Simulation summary

crystal  system  method  remark  result
thermal ALD of Ni2Al3 on Al-terminated Ni2Al3(10-11) from Ni(dmap)2, then Al(CH3)3, then H2  doses: 10 Pa for 2 s then 100 Pa for 10 s then 100 Pa for 10 s, with 5 s purges, dmap: 1-dimethylamino-2-propoxide  a mean-field microkinetic model on r²SCAN+rVV10//rev-vdW-DF2 (worse than guessing on published processes)  this model missed its lab check; growth from the precursor alone may be false; the precursor already loosens a ligand as it lands; the model has no sink for the precursor's carbon, so any that stays limits growth; saturation is unsure, as dense layers rebuild the surface; self-limited growth, with solid C favoured; not yet steady  net per-cycle Al growth at 200 °C 1.2 atoms/nm²; net per-cycle Ni growth at 200 °C 1.2 atoms/nm²
thermal ALD of CuAl on Al/Cu-terminated η2-CuAl(001) (axes b < c < a) from [Cu(iPr-amd)]2, then Al(CH3)2Cl, then H2  doses: 10 Pa for 2 s then 100 Pa for 10 s then 100 Pa for 10 s, with 5 s purges, iPr-amd: N,N'-diisopropylacetamidinate  a mean-field microkinetic model on optB88-vdW//rev-vdW-DF2 (worse than guessing on published processes)  this model missed its lab check; growth from the precursor alone may be false; the precursor already loosens a ligand as it lands; the model has no sink for the precursor's carbon, so any that stays limits growth; saturation is unsure, as dense layers rebuild the surface; self-limited growth, off the film's composition, with solid C favoured  net per-cycle Al growth at 400 °C 1.1 atoms/nm²; net per-cycle Cu growth at 400 °C 2.5 atoms/nm²